DFT results

BaSc2Si3O10 in P21/m by r2SCAN -> direction-averaged CLTE at 300 K (full QHA with r2SCAN) 5.4 ppm/K, percentage of the positive CTE contribution offset by negative-Grüneisen modes at 300 K (r2SCAN) 1 %
marcasite-type ruthenium diantimonide in Pnnm by r2SCAN, fully quasi-harmonic -> direction-averaged CLTE at 300 K (full QHA with r2SCAN) 7.5 ppm/K
DyOsB2 in Pnma by r2SCAN -> direction-averaged CLTE at 300 K (full QHA with r2SCAN) 6.8 ppm/K, percentage of the positive CTE contribution offset by negative-Grüneisen modes at 300 K (r2SCAN) 0.0 %
tetragonal LaB2C2 in I4/mcm by r2SCAN, fully quasi-harmonic -> direction-averaged CLTE at 300 K (full QHA with r2SCAN) 5.0 ppm/K
rhombohedral Th2CN in R-3m by r2SCAN -> direction-averaged CLTE at 300 K (full QHA with r2SCAN) 6.5 ppm/K, r²SCAN percentage of the remaining modes' thermal expansion offset at 300 K by modes that stiffen with increasing volume 0.0 %
tetragonal BeZrSi in I41md by r2SCAN -> direction-averaged CLTE at 300 K (full QHA with r2SCAN) 7.4 ppm/K, r²SCAN percentage of the remaining modes' thermal expansion offset at 300 K by modes that stiffen with increasing volume 0.0 %